Calculated properties

- Rb3TlRe4Te10 (R3, rhombohedral), temperature: 300: r²SCAN+rVV10 lattice thermal conductivity κL in the c direction at 300 K from the phonon BTE with the r2SCAN functional 0.19 W/mK
- BaSr3Zn4Sn19 (R3m, rhombohedral), temperature: 300: r²SCAN lattice thermal conductivity κL in the c direction at 300 K from the phonon BTE with the r2SCAN functional 0.30 W/mK
- hafnium germanate (I4_1/amd, tetragonal), temperature: 300: r²SCAN lattice thermal conductivity κL in the c direction at 300 K from the phonon BTE with the r2SCAN functional 14.29 W/mK, phonon thermal conductivity divided by linear expansion coefficient at 300 K from r2SCAN 4.68 MW/m
- WO3 (C2), temperature: 300: r²SCAN lattice thermal conductivity κL in the c direction at 300 K from the phonon BTE with the r2SCAN functional 1.48 W/mK
- lithium niobite (P6_3/mmc, hexagonal), temperature: 300: r²SCAN lattice thermal conductivity κL in the c direction at 300 K from the phonon BTE with the r2SCAN functional 5.26 W/mK
- Rb2K3TlCd2Ga2Se8 (P2_1, monoclinic), temperature: 300: r²SCAN lattice thermal conductivity κL in the c direction at 300 K from the phonon BTE with the r2SCAN functional 0.23 W/mK
- Cu2Be7SnTe10 (P-42_1m, tetragonal), temperature: 300: r²SCAN lattice thermal conductivity κL in the c direction at 300 K from the phonon BTE with the r2SCAN functional 4.97 W/mK
- Nb2Co2InSb (P-4m2, tetragonal), temperature: 300: r²SCAN+rVV10 lattice thermal conductivity κL in the c direction at 300 K from the phonon BTE with the r2SCAN functional 18.52 W/mK
- ScSiSe3 (R-3, rhombohedral), temperature: 300: r²SCAN+rVV10 lattice thermal conductivity κL in the c direction at 300 K from the phonon BTE with the r2SCAN functional 1.64 W/mK
- PaTa2B3O12 (C2/c, monoclinic), temperature: 300: r²SCAN lattice thermal conductivity κL in the c direction at 300 K from the phonon BTE with the r2SCAN functional 15.14 W/mK
- lead(II) molybdate (P2_1/c, monoclinic), temperature: 300: r²SCAN lattice thermal conductivity κL in the c direction at 300 K from the phonon BTE with the r2SCAN functional 0.72 W/mK; vs expt.: PbMoO4 (I41/a): thermal conductivity 1.5 W/(m K) (along c)
- InGa2N3 (Imm2), temperature: 300: r²SCAN+rVV10 lattice thermal conductivity κL in the c direction at 300 K from the phonon BTE with the r2SCAN functional 78.45 W/mK
- BCT-zinc(II) oxide, temperature: 300: r²SCAN lattice thermal conductivity κL in the c direction at 300 K from the phonon BTE with the r2SCAN functional 28.84 W/mK, phonon thermal conductivity divided by linear expansion coefficient at 300 K from r2SCAN 7.70 MW/m; vs expt.: ZnO (P63mc): thermal conductivity 54 W/(m K) (single crystal, along c, 300 K)
- CaTiPd2Bi2 (I-42d, tetragonal), temperature: 300: r²SCAN lattice thermal conductivity κL in the c direction at 300 K from the phonon BTE with the r2SCAN functional 3.19 W/mK
- beryllium orthosilicate (I-42d, tetragonal), temperature: 300: r²SCAN lattice thermal conductivity κL in the c direction at 300 K from the phonon BTE with the r2SCAN functional 84.28 W/mK
- HgSn6 (Cmcm), temperature: 300: r²SCAN+rVV10 lattice thermal conductivity κL in the c direction at 300 K from the phonon BTE with the r2SCAN functional 0.82 W/mK
- Ba3Al4O9 (P-1, triclinic), temperature: 300: r²SCAN lattice thermal conductivity κL in the c direction at 300 K from the phonon BTE with the r2SCAN functional 2.93 W/mK
- CuPt3BS5 (P2221), temperature: 300: r²SCAN lattice thermal conductivity κL in the c direction at 300 K from the phonon BTE with the r2SCAN functional 23.25 W/mK
- K7Pd6Se12I (R3m, rhombohedral), temperature: 300: r²SCAN lattice thermal conductivity κL in the c direction at 300 K from the phonon BTE with the r2SCAN functional 0.56 W/mK
- AuScO2 (R-3m, rhombohedral), temperature: 300: r²SCAN lattice thermal conductivity κL in the c direction at 300 K from the phonon BTE with the r2SCAN functional 22.42 W/mK
- Th3P4-type Th3As4, temperature: 300, grain: 20: r²SCAN lattice thermal conductivity κL in the c direction at 300 K from the phonon BTE with the r2SCAN functional 3.26 W/mK; vs expt.: thermal conductivity 5.44 W/(m K)
- Al2SeO6 (P321, trigonal), temperature: 300: r²SCAN lattice thermal conductivity κL in the c direction at 300 K from the phonon BTE with the r2SCAN functional 19.52 W/mK
- CaPtO3 (Cmcm), temperature: 300: r²SCAN lattice thermal conductivity κL in the c direction at 300 K from the phonon BTE with the r2SCAN functional 21.91 W/mK
- Ba4AlVO8 (Pc, monoclinic), temperature: 300: r²SCAN lattice thermal conductivity κL in the c direction at 300 K from the phonon BTE with the r2SCAN functional 0.75 W/mK
- ZnSnTeO6 (P42nm), temperature: 300: r²SCAN lattice thermal conductivity κL in the c direction at 300 K from the phonon BTE with the r2SCAN functional 14.69 W/mK
- MgSi(BO3)2 (R-3), temperature: 300: r²SCAN lattice thermal conductivity κL in the c direction at 300 K from the phonon BTE with the r2SCAN functional 16.72 W/mK
- CsTlTi4V6O24 (R-3, rhombohedral), temperature: 300: r²SCAN lattice thermal conductivity κL in the c direction at 300 K from the phonon BTE with the r2SCAN functional 1.30 W/mK
- CsNbWTe4 (Pbcm, orthorhombic), temperature: 300: r²SCAN lattice thermal conductivity κL in the c direction at 300 K from the phonon BTE with the r2SCAN functional 2.64 W/mK
- CaZrO2 (P6_3/mmc, hexagonal), temperature: 300: r²SCAN lattice thermal conductivity κL in the c direction at 300 K from the phonon BTE with the r2SCAN functional 20.38 W/mK, phonon thermal conductivity divided by linear expansion coefficient at 300 K from r2SCAN 3.27 MW/m
- PtSn3O8 (Cmmm), temperature: 300: r²SCAN lattice thermal conductivity κL in the c direction at 300 K from the phonon BTE with the r2SCAN functional 49.09 W/mK
- gallium(III) nitride, temperature: 300, grain: 20: r²SCAN lattice thermal conductivity κL in the c direction at 300 K from the phonon BTE with the r2SCAN functional 232.34 W/mK; vs expt.: thermal conductivity 200 W/(m K) (along c)
- CsAgIn2Te4 (C2/c, monoclinic), temperature: 300: r²SCAN+rVV10 lattice thermal conductivity κL in the c direction at 300 K from the phonon BTE with the r2SCAN functional 0.26 W/mK